Relaxed structures from a DFT study of Pt on Ti's site in SrTiO3 (I4/mcm)

They can include metastable forms, forms that only their symmetry keeps from distorting, and reference structures, such as a clean host or a free molecule. Many lattices were held, and may come from another functional. Learned potentials proposed many of the starting structures, and made any amorphous part.

A supercell with the defect (78 O, 1 Pt, 26 Sr and 25 Ti atoms), relaxed in r2SCAN:
130
Lattice="11.0356 -5.5178 0 8.2767 8.2767 3.913 -2.7588 2.759 11.7386" pbc="T T T"
Sr 11.042 -2.756 1.974
O 8.283 -2.695 1.983
O 5.504 -0.07 1.975
O 11.015 -0.067 1.975
Sr 2.769 -0.01 1.976
Sr 8.281 0 1.969
O 2.79 2.827 1.979
Sr 5.526 2.752 1.969
O 9.582 -4.212 3.91
Ti 8.285 -2.762 3.913
Ti 5.529 -0.001 3.925
Ti 11.041 0.004 3.925
O 4.065 1.306 3.896
O 9.576 1.293 3.899
O 15.086 1.297 3.896
O 6.825 1.443 3.878
O 1.313 1.452 3.882
O 12.333 1.455 3.873
Ti 2.755 2.749 3.918
Ti 8.286 2.76 3.916
Ti 13.809 2.752 3.92
Ti 5.51 5.499 3.92
Ti 11.052 5.503 3.929
O 9.593 6.78 3.891
O 6.785 6.957 3.862
Pt 8.278 8.272 3.928
O 4.205 -1.454 3.984
O 9.728 -1.461 3.99
O 6.965 -1.314 3.974
O 12.49 -1.309 3.957
O 9.735 4.047 3.985
O 4.22 4.069 4
O 15.239 4.064 3.985
O 6.969 4.202 3.966
O 12.48 4.213 3.963
O 8.254 -2.825 5.9
Sr 11.041 -2.76 5.883
Sr 2.767 -0.002 5.885
Sr 8.283 0.001 5.875
Sr 13.794 -0.003 5.883
O 5.525 0.06 5.885
O 11.057 0.06 5.883
O 2.743 2.702 5.89
Sr 5.523 2.75 5.882
O 8.262 2.696 5.889
Sr 11.044 2.749 5.884
O 13.781 2.698 5.884
Sr 16.552 2.756 5.885
Sr 8.279 5.507 5.885
Sr 13.8 5.515 5.883
O 5.529 5.574 5.893
O 11.057 5.566 5.892
O 8.257 8.198 5.919
Ti 8.283 -2.756 7.821
O 6.823 -1.45 7.804
O 9.588 -1.311 7.772
Ti 5.523 -0.005 7.834
Ti 11.041 -0.006 7.838
Ti 2.766 2.756 7.83
Ti 8.282 2.757 7.832
Ti 13.795 2.758 7.837
O 1.305 4.062 7.816
O 6.826 4.065 7.812
O 12.346 4.061 7.815
O 4.065 4.204 7.801
O 9.584 4.204 7.794
O 15.104 4.203 7.795
Ti 5.521 5.518 7.83
Ti 11.041 5.519 7.836
O 1.444 1.307 7.896
O 6.963 1.307 7.896
O 12.487 1.304 7.887
O 4.202 1.445 7.868
O 9.724 1.444 7.876
O 15.246 1.447 7.874
O 6.965 6.821 7.912
O 9.73 6.959 7.886
Ti 8.277 8.268 7.858
O 8.301 -2.692 9.765
O 5.493 -0.055 9.796
O 11.022 -0.061 9.794
Sr 2.763 -0.001 9.789
Sr 8.283 0.002 9.789
Sr 0.005 2.755 9.793
O 2.774 2.808 9.804
Sr 5.52 2.759 9.787
O 8.29 2.813 9.803
Sr 11.04 2.758 9.79
O 13.803 2.808 9.799
O 5.498 5.45 9.805
O 11.029 5.442 9.802
Sr 2.764 5.517 9.789
Sr 8.282 5.509 9.798
Sr 13.797 5.512 9.79
Sr 5.517 8.273 9.795
O 8.298 8.333 9.786
Ti 5.511 0.012 11.742
Ti 11.048 0.009 11.748
O 4.074 1.295 11.725
O 9.582 1.306 11.728
O 1.315 1.443 11.707
O 12.33 1.438 11.691
O 6.815 1.463 11.706
Ti 2.755 2.763 11.747
Ti 8.277 2.753 11.748
Ti 5.521 5.51 11.74
Ti 11.035 5.513 11.744
O 4.061 6.818 11.726
O 9.587 6.821 11.711
O 6.822 6.97 11.7
O 12.348 6.96 11.705
O 9.769 -1.449 11.821
O 6.963 -1.271 11.79
Ti 13.804 2.761 11.75
O 4.218 4.056 11.814
O 9.726 4.066 11.815
O 15.235 4.058 11.805
O 1.466 4.21 11.788
O 6.975 4.217 11.79
O 12.483 4.199 11.797
Ti 8.277 8.275 11.762
O 6.969 9.717 11.775
O 13.765 2.675 13.71
Sr 11.035 2.756 13.702
Sr 8.284 5.511 13.702
Sr 13.792 5.521 13.698
O 5.531 5.578 13.715
O 11.049 5.582 13.714
O 8.272 8.201 13.704
Sr 5.517 8.269 13.702
